We ran r2SCAN on HSE06 geometries on a Si interstitial next to B at a substitutional site (Siᵢ–B_{Si}) in Si (charge 0, spin 1/2, about Cs symmetry) (remark: this charge is never the stable one) and found that its net unpaired spin on all boron atoms combined is 0.36 electrons and its net unpaired spin on all silicon atoms combined is 0.64 electrons.
We ran PBEsol on HSE06 geometries on a F atom occupying an O lattice site next to a B atom occupying a Si lattice site (F_{O}–B_{Si}) in low quartz (SiO₂) (charge -1, spin 1/2, about C1 symmetry) (remark: this charge is never the stable one) and found that its net unpaired spin on all boron atoms combined is 0.01 electrons, its net unpaired spin on all fluorine atoms combined is 0.11 electrons, its net unpaired spin on all oxygen atoms combined is 0.26 electrons and its net unpaired spin on all silicon atoms combined is 0.62 electrons.
We ran DD-PBE0 on HSE06 geometries on B on C's site next to interstitial O in 4H-SiC [P63mc] (4H polytype, charge +2, spin 1/2, on the quasi-cubic site of C, about Cs symmetry) and found that its net unpaired spin on all boron atoms combined is 0.26 electrons, its net unpaired spin on all carbon atoms combined is 0.37 electrons, its net unpaired spin on all oxygen atoms combined is 0.12 electrons and its net unpaired spin on all silicon atoms combined is 0.25 electrons.
We ran PBEsol on HSE06 geometries on B on Si's site in beta-Si3N4 [P63/m] (charge 0, spin 1/2, about Cs symmetry) and found that its net unpaired spin on all boron atoms combined is -0.01 electrons, its net unpaired spin on all nitrogen atoms combined is 1.00 electrons and its net unpaired spin on all silicon atoms combined is 0.01 electrons.
When interstitial H next to a B atom occupying a Si lattice site (Hᵢ–B_{Si}) in Si₂N₂O [Cmc2₁] (charge -1, spin 1/2, about C1 symmetry) is calculated with r2SCAN on HSE06 geometries (remark: this charge is never the stable one), the net unpaired spin on all boron atoms combined is 0.00 electrons, the net unpaired spin on all hydrogen atoms combined is 0.83 electrons, the net unpaired spin on all nitrogen atoms combined is 0.10 electrons, the net unpaired spin on all oxygen atoms combined is 0.07 electrons and the net unpaired spin on all silicon atoms combined is 0.00 electrons.
When B on C's site next to a vacancy of C in C [Fd-3m] (charge 0, spin 1/2, about Cs symmetry) is calculated with PBEsol on HSE06 geometries (remark: may be spin-contaminated), the net unpaired spin on all boron atoms combined is -0.01 electrons and the net unpaired spin on all carbon atoms combined is 1.00 electrons.
We ran r2SCAN on HSE06 geometries on a N vacancy (V_{N}) in hexagonal BN (at the measured lattice, charge 0, spin 1/2, about Cs symmetry) and found that its net unpaired spin on all boron atoms combined is 0.88 electrons and its net unpaired spin on all nitrogen atoms combined is 0.12 electrons.
When interstitial H next to a B atom occupying a Ge lattice site (Hᵢ–B_{Ge}) in zinc blende Si₀.₅Ge₀.₅ [F4̄3m] (an ordered alloy, charge -1, spin 1/2, about C3v symmetry) is calculated with r2SCAN on HSE06 geometries (remark: this charge is never the stable one; probably depends on the cell's size), the net unpaired spin on all boron atoms combined is 0.11 electrons, the net unpaired spin on all germanium atoms combined is 0.20 electrons, the net unpaired spin on all hydrogen atoms combined is 0.06 electrons and the net unpaired spin on all silicon atoms combined is 0.63 electrons.